Calculated properties

compound; space group; system; functional; remark; result
TiRuP; P31m; Te_P defect (next to 6 Ru and 3 Ti), 1 in 9; rev-vdW-DF2; -; average DOS within approximately ±0.4 eV of the Fermi level 0.671 states/eV per atom
ScNi2P2; I4/mmm; neutral Sc_Ni defect, 25-atom cell; hybrid DFT (HSE06); -; average DOS within approximately ±0.4 eV of the Fermi level 0.258 states/eV per atom
NbW2Mo; F-43m; Re_W defect (next to 4 Mo and 4 W), 1 in 16; TM; -; average DOS within approximately ±0.4 eV of the Fermi level 0.460 states/eV per atom
Ba3Pd4Zn4; I-42m; In_Zn defect, 1 in 12; optPBE-vdW; -; average DOS within approximately ±0.4 eV of the Fermi level 0.550 states/eV per atom
PdAl; P2_13; -; HSEsol; -; average DOS within approximately ±0.4 eV of the Fermi level 0.231 states/eV per atom
MgRh2Si; P4/mmm; -; DFT-PBEsol; -; average DOS within approximately ±0.4 eV of the Fermi level 0.341 states/eV per atom
Ta4InC3; P6_3/mmc; Ge_C defect (site 1 of 2), 16.7% Ge; DFT (r2SCAN); -; average DOS within approximately ±0.4 eV of the Fermi level 0.399 states/eV per atom
NiAs-type aluminum arsenide; -; Zr_Al defect, 1 in 18; r2SCAN+SOC; doubtful; average DOS within approximately ±0.4 eV of the Fermi level 0.123 states/eV per atom
Sr2IrNi3Sn4; P-4m2; Co_Ni defect (4-fold site), 1 in 12; BEEF-vdW; -; average DOS within approximately ±0.4 eV of the Fermi level 0.609 states/eV per atom
VWCr2; Fm-3m; -; revTPSS; -; average DOS within approximately ±0.4 eV of the Fermi level 0.607 states/eV per atom
Hf4CuP; P4/mcc; -; DFT (LDA); -; average DOS within approximately ±0.4 eV of the Fermi level 0.840 states/eV per atom
Nb5Se4; I4/m; Ga_Nb defect (7-fold site), 1 in 15; hybrid DFT (HSE06); -; average DOS within approximately ±0.4 eV of the Fermi level 0.383 states/eV per atom
Sc3NbO; R-3m; Bi_Nb defect, 1 in 7; DFT-PBEsol; -; average DOS within approximately ±0.4 eV of the Fermi level 0.865 states/eV per atom
HfTiMo2N2; Pm; neutral V_Mo defect (site 1 of 2), 24-atom cell; DFT (r2SCAN); doubtful: the average over energy may be far from the value at the Fermi level itself, and can even change the other way; average DOS within approximately ±0.4 eV of the Fermi level 0.460 states/eV per atom
Pt2Al3; P-3m1; -; r2SCAN+SOC; -; average DOS within approximately ±0.4 eV of the Fermi level 0.178 states/eV per atom
CrGaAl2; I4/mmm; -; SOGGA11; -; "average DOS within approximately ±0.4 eV of the Fermi level 0.417 states/eV per atom; maximum site-projected spin moment 1.553 μB"
Y3InO; P63/mmc; La substituting for Y, 8.33% La; hybrid DFT (HSE06); -; average DOS within approximately ±0.4 eV of the Fermi level 0.718 states/eV per atom
Mg3Ga; Pmmn; -; HSE03; doubtful; average DOS within approximately ±0.4 eV of the Fermi level 0.356 states/eV per atom
BaCaCu2Si2; P-3m1; neutral Si_Cu defect, 24-atom cell; DFT (LDA); -; average DOS within approximately ±0.4 eV of the Fermi level 0.527 states/eV per atom
SrAuZnGa2; I-4m2; neutral V_Ga defect, 25-atom cell; r2SCAN+SOC; -; average DOS within approximately ±0.4 eV of the Fermi level 0.422 states/eV per atom
Y2FeAl4Ge2; I4/mmm; neutral Ge-on-Al antisite, 36-atom cell; hybrid DFT (HSE06); -; average DOS within approximately ±0.4 eV of the Fermi level 0.262 states/eV per atom
LaY4Se5; R-3m; -; r2SCAN+SOC; -; average DOS within approximately ±0.4 eV of the Fermi level 0.493 states/eV per atom
YZrSb; I4/mmm; Bi_Sb defect, 1 in 10; DFT (r2SCAN); -; average DOS within approximately ±0.4 eV of the Fermi level 0.910 states/eV per atom
PbO2 (lead dioxide); Pnma; -; OFR2; -; average DOS within approximately ±0.4 eV of the Fermi level 0.575 states/eV per atom